a-In–Ga–Zn–O with cation ratio In:Ga:Zn = 5:1:6, O atom (bonded to 1 In and 3 Zn; 2.96 Å from the defect) at an O vacancy with one H 3.7 Å away (charge -1; as H on metal; the missing O was bonded to 2 In and 2 Zn; the metals nearest to the vacant site are Zn at 1.8 Å, In at 2.0 Å, Zn at 2.3 Å, In at 2.7 Å and In at 3.4 Å)
functional: r2SCAN meta-GGA
remark: not checked against measurements; a learned potential made the glass; it may ionize in a larger cell; metals trap two of the electrons, and in HSE06 such forms are almost never as stable as charge +1; without the cell's charged background, about 0.2 eV higher per unit of positive charge; with the core hole its sign may differ
O 1s XPS binding energy shift (initial-state approximation) referenced to the mean of all O sites in the defect-free film: 0.20 eV
initial-state O 1s core-level binding energy shift relative to the same atom in the defect-free structure: -0.10 eV

In-Ga-O in the amorphous phase (In:Ga at. ratio 1:5), O atom (bonded to 2 In and 1 Ga; 3.27 Å from the defect) at an O vacancy holding two H (charge +2; as one H on metal and a hydroxyl; the missing O was bonded to 1 In and 2 Ga; nearest metals Ga at 1.8 Å, Ga at 1.9 Å, In at 2.3 Å, Ga at 3.1 Å and Ga at 3.3 Å)
functional: r2SCAN meta-GGA
remark: not checked against measurements; a learned potential made the glass; without the cell's charged background, about 0.2 eV higher per unit of positive charge; with the core hole its sign may differ
O 1s XPS binding energy shift (initial-state approximation) referenced to the mean of all O sites in the defect-free film: -1.01 eV
initial-state O 1s core-level binding energy shift relative to the same atom in the defect-free structure: 0.28 eV

amorphous In-Zn oxide (In:Zn = 1:3), O atom (bonded to 3 In and 1 Zn; 3.24 Å from the defect) at an O vacancy (charge +2; the missing O was bonded to 1 In and 3 Zn; nearest metals Zn at 2.2 Å, Zn at 2.4 Å, Zn at 2.4 Å, In at 2.6 Å and Zn at 3.1 Å)
functional: r2SCAN meta-GGA
remark: not checked against measurements; a learned potential made the glass; without the cell's charged background, about 0.2 eV higher per unit of positive charge; with the core hole its sign may differ
O 1s XPS binding energy shift (initial-state approximation) referenced to the mean of all O sites in the defect-free film: 0.16 eV
initial-state O 1s core-level binding energy shift relative to the same atom in the defect-free structure: 0.12 eV

a-In–Ga–Zn–O with cation ratio In:Ga:Zn = 1:3:2, O atom (bonded to 2 Ga and 1 Zn; 3.36 Å from the defect) at an O vacancy (charge 0; the missing O was bonded to 1 In, 2 Ga and 1 Zn; nearest metals In at 1.6 Å, Ga at 2.0 Å, Zn at 2.1 Å, Ga at 2.2 Å and Zn at 3.6 Å)
functional: r2SCAN meta-GGA
remark: not checked against measurements; a learned potential made the glass; with the core hole its sign may differ
O 1s XPS binding energy shift (initial-state approximation) referenced to the mean of all O sites in the defect-free film: -0.02 eV
initial-state O 1s core-level binding energy shift relative to the same atom in the defect-free structure: 0.13 eV

amorphous Ga-Zn oxide (Ga:Zn = 2:1), O atom (bonded to 3 Ga; 2.76 Å from the defect) at an O vacancy holding one H (charge -1; as H on metal; the missing O was bonded to 2 Ga and 1 Zn; nearest metals Ga at 1.4 Å, Zn at 1.8 Å, Ga at 2.2 Å, Ga at 3.1 Å and Ga at 3.2 Å)
functional: r2SCAN meta-GGA
remark: not checked against measurements; a learned potential made the glass; metals trap two of the electrons; without the cell's charged background, about 0.2 eV higher per unit of positive charge; with the core hole its sign may differ
O 1s XPS binding energy shift (initial-state approximation) referenced to the mean of all O sites in the defect-free film: 0.54 eV
initial-state O 1s core-level binding energy shift relative to the same atom in the defect-free structure: 0.03 eV

In-Zn-O in the amorphous phase (In:Zn at. ratio 5:1), O atom (bonded to 4 In; 3.91 Å from the defect) at interstitial H (charge -1; as a hydroxyl; nearest metals In at 2.5 Å, In at 2.5 Å, In at 2.6 Å, In at 2.9 Å and In at 2.9 Å)
functional: r2SCAN meta-GGA
remark: not checked against measurements; a learned potential made the glass; the structure isn't a minimum in HSE06; it may ionize in a larger cell; metals trap two of the electrons, and in HSE06 such forms are almost never as stable as charge +1; includes a lasting rearrangement of the glass; without the cell's charged background, about 0.2 eV higher per unit of positive charge; with the core hole its sign may differ
O 1s XPS binding energy shift (initial-state approximation) referenced to the mean of all O sites in the defect-free film: 0.18 eV
initial-state O 1s core-level binding energy shift relative to the same atom in the defect-free structure: 0.27 eV

In-Zn-O in the amorphous phase (In:Zn at. ratio 1:5), O atom (bonded to 2 In and 3 Zn; 3.36 Å from the defect) at interstitial H (charge -1; as a hydroxyl; nearest metals Zn at 2.5 Å, Zn at 2.5 Å, Zn at 2.6 Å, Zn at 2.7 Å and In at 2.9 Å)
functional: r2SCAN meta-GGA
remark: not checked against measurements; a learned potential made the glass; it may ionize in a larger cell; metals trap two of the electrons, and in HSE06 such forms are almost never as stable as charge +1; includes a lasting rearrangement of the glass; without the cell's charged background, about 0.2 eV higher per unit of positive charge; with the core hole its sign may differ
O 1s XPS binding energy shift (initial-state approximation) referenced to the mean of all O sites in the defect-free film: 0.14 eV
initial-state O 1s core-level binding energy shift relative to the same atom in the defect-free structure: -0.17 eV

amorphous InGaZnO4, O atom (bonded to 1 In, 1 Ga and 2 Zn; 3.70 Å from the defect) at an O vacancy with one H 4.0 Å away (charge -1; as H on metal; the missing O was bonded to 1 In, 1 Ga and 1 Zn; the metals nearest to the vacant site are Ga at 1.4 Å, In at 1.7 Å, Zn at 2.2 Å, Zn at 3.3 Å and In at 3.5 Å)
functional: r2SCAN meta-GGA
remark: not checked against measurements; a learned potential made the glass; metals trap two of the electrons, and in HSE06 such forms are almost never as stable as charge +1; without the cell's charged background, about 0.2 eV higher per unit of positive charge; with the core hole its sign may differ
O 1s XPS binding energy shift (initial-state approximation) referenced to the mean of all O sites in the defect-free film: 0.40 eV
initial-state O 1s core-level binding energy shift relative to the same atom in the defect-free structure: -0.19 eV

In-Ga-O in the amorphous phase (In:Ga at. ratio 2:1), O atom (bonded to 3 In; to 4 In without the defect; 3.63 Å from the defect) at an O vacancy (charge +2; the missing O was bonded to 2 In and 2 Ga; nearest metals Ga at 2.3 Å, Ga at 2.3 Å, In at 2.4 Å, In at 2.4 Å and In at 3.6 Å)
functional: r2SCAN meta-GGA
remark: not checked against measurements; a learned potential made the glass; without the cell's charged background, about 0.2 eV higher per unit of positive charge; with the core hole its sign may differ
O 1s XPS binding energy shift (initial-state approximation) referenced to the mean of all O sites in the defect-free film: -0.55 eV
initial-state O 1s core-level binding energy shift relative to the same atom in the defect-free structure: -0.13 eV

amorphous Ga2O3, O atom (bonded to 3 Ga; 3.86 Å from the defect) at interstitial H (charge -1; as a hydroxyl; nearest metals Ga at 2.4 Å, Ga at 2.5 Å, Ga at 2.8 Å, Ga at 3.0 Å and Ga at 3.0 Å)
functional: r2SCAN meta-GGA
remark: not checked against measurements; a learned potential made the glass; metals trap two of the electrons; includes a lasting rearrangement of the glass; without the cell's charged background, about 0.2 eV higher per unit of positive charge; with the core hole its sign may differ
O 1s XPS binding energy shift (initial-state approximation) referenced to the mean of all O sites in the defect-free film: 0.28 eV
initial-state O 1s core-level binding energy shift relative to the same atom in the defect-free structure: -0.07 eV

In-Ga-O in the amorphous phase (In:Ga at. ratio 3:1), O atom (bonded to 3 In; 2.80 Å from the defect) at interstitial H (charge -1; as H on metal; nearest metals In at 1.8 Å, In at 1.9 Å, Ga at 2.8 Å, In at 3.1 Å and In at 3.4 Å)
functional: r2SCAN meta-GGA
remark: not checked against measurements; a learned potential made the glass; usually not the lowest form at this charge; without the cell's charged background, about 0.2 eV higher per unit of positive charge; with the core hole its sign may differ
O 1s XPS binding energy shift (initial-state approximation) referenced to the mean of all O sites in the defect-free film: -0.50 eV
initial-state O 1s core-level binding energy shift relative to the same atom in the defect-free structure: -0.33 eV

a-In–Ga–Zn–O with cation ratio In:Ga:Zn = 3:1:2, O atom (bonded to 3 In and 1 Ga; 3.05 Å from the defect) at an O vacancy holding one H (charge -1; as H on metal; the missing O was bonded to 1 In and 2 Zn; nearest metals Zn at 1.8 Å, In at 1.9 Å, Zn at 1.9 Å, In at 3.1 Å and Ga at 3.5 Å)
functional: r2SCAN meta-GGA
remark: not checked against measurements; a learned potential made the glass; it may ionize in a larger cell; metals trap two of the electrons, and in HSE06 such forms are almost never as stable as charge +1; without the cell's charged background, about 0.2 eV higher per unit of positive charge; with the core hole its sign may differ
O 1s XPS binding energy shift (initial-state approximation) referenced to the mean of all O sites in the defect-free film: 0.69 eV
initial-state O 1s core-level binding energy shift relative to the same atom in the defect-free structure: -0.12 eV

a-In–Ga–Zn–O with cation ratio In:Ga:Zn = 4:1:1, O atom (neighbours In at 2.03 Å (which has 4 O), Zn at 2.05 Å (5 O), In at 2.09 Å (4 O); 2.8 Å from the defect) at an O vacancy holding one H (charge +1; as H on metal; the missing O was bonded to 4 In; nearest metals In at 2.1 Å, In at 2.3 Å, In at 2.5 Å, In at 2.6 Å and Ga at 3.3 Å)
functional: r2SCAN meta-GGA
remark: not checked against measurements; a learned potential made the glass; without the cell's charged background, about 0.2 eV higher per unit of positive charge; with the core hole its sign may differ
O 1s XPS binding energy shift (initial-state approximation) referenced to the mean of all O sites in the defect-free film: 0.31 eV
initial-state O 1s core-level binding energy shift relative to the same atom in the defect-free structure: 0.67 eV

In-Ga-O in the amorphous phase (In:Ga at. ratio 1:2), O atom (bonded to 3 Ga; 3.05 Å from the defect) at interstitial H (charge -1; as a hydroxyl; nearest metals Ga at 2.4 Å, Ga at 2.4 Å, Ga at 2.5 Å, In at 2.6 Å and Ga at 3.1 Å)
functional: r2SCAN meta-GGA
remark: not checked against measurements; a learned potential made the glass; metals trap two of the electrons, and in HSE06 such forms are almost never as stable as charge +1; includes a lasting rearrangement of the glass; without the cell's charged background, about 0.2 eV higher per unit of positive charge; with the core hole its sign may differ
O 1s XPS binding energy shift (initial-state approximation) referenced to the mean of all O sites in the defect-free film: 0.23 eV
initial-state O 1s core-level binding energy shift relative to the same atom in the defect-free structure: 0.22 eV

a-In–Ga–Zn–O with cation ratio In:Ga:Zn = 2:1:2, O atom (bonded to 3 In and 1 Zn; 3.00 Å from the defect) at interstitial H (charge +1; as a hydroxyl; nearest metals Zn at 2.5 Å, In at 2.6 Å, In at 2.7 Å, Zn at 2.9 Å and In at 3.1 Å)
functional: r2SCAN meta-GGA
remark: not checked against measurements; a learned potential made the glass; without the cell's charged background, about 0.2 eV higher per unit of positive charge; with the core hole its sign may differ
O 1s XPS binding energy shift (initial-state approximation) referenced to the mean of all O sites in the defect-free film: -0.16 eV
initial-state O 1s core-level binding energy shift relative to the same atom in the defect-free structure: 0.00 eV

In-Zn-O in the amorphous phase (In:Zn at. ratio 1:2), O atom (bonded to 1 In and 2 Zn; 3.73 Å from the defect) at an O vacancy holding one H (charge +1; as H on metal; the missing O was bonded to 5 Zn; nearest metals Zn at 1.9 Å, Zn at 2.0 Å, Zn at 2.1 Å, Zn at 2.4 Å and Zn at 2.5 Å)
functional: r2SCAN meta-GGA
remark: not checked against measurements; a learned potential made the glass; without the cell's charged background, about 0.2 eV higher per unit of positive charge; with the core hole its sign may differ
O 1s XPS binding energy shift (initial-state approximation) referenced to the mean of all O sites in the defect-free film: -0.31 eV
initial-state O 1s core-level binding energy shift relative to the same atom in the defect-free structure: 0.21 eV

amorphous In-Ga-Zn oxide (In:Ga:Zn = 10:1:1), O atom (bonded to 3 In and 1 Ga; 3.02 Å from the defect) at an O vacancy (charge 0; the missing O was bonded to 2 In, 1 Ga and 1 Zn; nearest metals In at 1.4 Å, Ga at 1.7 Å, In at 2.5 Å, Zn at 2.6 Å and In at 3.5 Å)
functional: r2SCAN meta-GGA
remark: not checked against measurements; a learned potential made the glass; with the core hole its sign may differ
O 1s XPS binding energy shift (initial-state approximation) referenced to the mean of all O sites in the defect-free film: 0.42 eV
initial-state O 1s core-level binding energy shift relative to the same atom in the defect-free structure: -0.06 eV

a-In–Ga–Zn–O with cation ratio In:Ga:Zn = 1:1:4, O atom (bonded to 2 Ga and 1 Zn; 3.13 Å from the defect) at interstitial H (charge -1; as a hydroxyl; nearest metals Zn at 2.4 Å, Ga at 2.6 Å, Zn at 2.6 Å, Ga at 2.7 Å and Zn at 2.8 Å)
functional: r2SCAN meta-GGA
remark: not checked against measurements; a learned potential made the glass; the structure isn't a minimum in HSE06; it may ionize in a larger cell; metals trap two of the electrons, and in HSE06 such forms are almost never as stable as charge +1; includes a lasting rearrangement of the glass; without the cell's charged background, about 0.2 eV higher per unit of positive charge; with the core hole its sign may differ
O 1s XPS binding energy shift (initial-state approximation) referenced to the mean of all O sites in the defect-free film: 0.37 eV
initial-state O 1s core-level binding energy shift relative to the same atom in the defect-free structure: -0.04 eV

a-In–Ga–Zn–O with cation ratio In:Ga:Zn = 1:4:1, O atom (bonded to 2 In, 1 Ga and 1 Zn; 3.42 Å from the defect) at an O vacancy (charge 0; the missing O was bonded to 2 Ga; nearest metals Ga at 1.7 Å, Ga at 1.7 Å, Zn at 2.7 Å, Ga at 2.9 Å and Zn at 3.1 Å)
functional: r2SCAN meta-GGA
remark: not checked against measurements; a learned potential made the glass; with the core hole its sign may differ
O 1s XPS binding energy shift (initial-state approximation) referenced to the mean of all O sites in the defect-free film: -0.27 eV
initial-state O 1s core-level binding energy shift relative to the same atom in the defect-free structure: 0.11 eV

amorphous In-Zn oxide (In:Zn = 1:1), O atom (bonded to 1 In and 2 Zn; 1.91 Å from the defect) at interstitial H (charge -1; as a hydroxyl; nearest metals Zn at 2.5 Å, Zn at 2.5 Å, In at 2.6 Å, In at 2.9 Å and In at 3.1 Å)
functional: r2SCAN meta-GGA
remark: not checked against measurements; a learned potential made the glass; it may ionize in a larger cell; metals trap two of the electrons, and in HSE06 such forms are almost never as stable as charge +1; includes a lasting rearrangement of the glass; without the cell's charged background, about 0.2 eV higher per unit of positive charge; with the core hole its sign may differ
O 1s XPS binding energy shift (initial-state approximation) referenced to the mean of all O sites in the defect-free film: -0.09 eV
initial-state O 1s core-level binding energy shift relative to the same atom in the defect-free structure: 0.05 eV

a-In–Ga–Zn–O with cation ratio In:Ga:Zn = 2:3:1, O atom (bonded to 3 Ga; to 3 Ga and 1 Zn without the defect; 3.69 Å from the defect) at interstitial H (charge -1; as H on metal; nearest metals Ga at 1.9 Å, In at 1.9 Å, Ga at 3.0 Å, Ga at 3.2 Å and Ga at 3.3 Å)
functional: r2SCAN meta-GGA
remark: not checked against measurements; a learned potential made the glass; usually not the lowest form at this charge; without the cell's charged background, about 0.2 eV higher per unit of positive charge; with the core hole its sign may differ
O 1s XPS binding energy shift (initial-state approximation) referenced to the mean of all O sites in the defect-free film: 0.27 eV
initial-state O 1s core-level binding energy shift relative to the same atom in the defect-free structure: -0.05 eV

Ga-Zn-O in the amorphous phase (Ga:Zn at. ratio 1:5), O atom (bonded to 4 Zn; 3.10 Å from the defect) at interstitial H (charge +1; as a hydroxyl; nearest metals Zn at 2.4 Å, Zn at 2.5 Å, Zn at 2.6 Å, Zn at 2.6 Å and Ga at 2.8 Å)
functional: r2SCAN meta-GGA
remark: not checked against measurements; a learned potential made the glass; without the cell's charged background, about 0.2 eV higher per unit of positive charge; with the core hole its sign may differ
O 1s XPS binding energy shift (initial-state approximation) referenced to the mean of all O sites in the defect-free film: 0.26 eV
initial-state O 1s core-level binding energy shift relative to the same atom in the defect-free structure: 0.38 eV

In-Ga-O in the amorphous phase (In:Ga at. ratio 1:1), O atom (bonded to 1 In and 2 Ga; 3.01 Å from the defect) at an O vacancy (charge 0; the missing O was bonded to 1 In and 2 Ga; nearest metals Ga at 1.5 Å, Ga at 1.7 Å, In at 2.3 Å, In at 3.5 Å and In at 3.6 Å)
functional: r2SCAN meta-GGA
remark: not checked against measurements; a learned potential made the glass; with the core hole its sign may differ
O 1s XPS binding energy shift (initial-state approximation) referenced to the mean of all O sites in the defect-free film: 0.06 eV
initial-state O 1s core-level binding energy shift relative to the same atom in the defect-free structure: -0.23 eV

a-In–Ga–Zn–O with cation ratio In:Ga:Zn = 3:1:1, O atom (bonded to 2 In and 1 Ga; to 3 In and 1 Ga without the defect; 2.31 Å from the defect) at an O vacancy (charge +2; the missing O was bonded to 2 In and 1 Ga; nearest metals Ga at 2.1 Å, In at 2.2 Å, In at 2.3 Å, In at 3.2 Å and Zn at 3.3 Å)
functional: r2SCAN meta-GGA
remark: not checked against measurements; a learned potential made the glass; includes a lasting rearrangement of the glass; without the cell's charged background, about 0.2 eV higher per unit of positive charge; with the core hole its sign may differ
O 1s XPS binding energy shift (initial-state approximation) referenced to the mean of all O sites in the defect-free film: 0.07 eV
initial-state O 1s core-level binding energy shift relative to the same atom in the defect-free structure: 0.08 eV